r²SCAN+rVV10 predicts that F on Se's site in rhombohedral Bi2Se3 [R-3m] (on the 6c site with 3 Bi neighbours at a mean 2.85 Å) has a Bader charge of the F atom in charge state +1 of -0.79 e.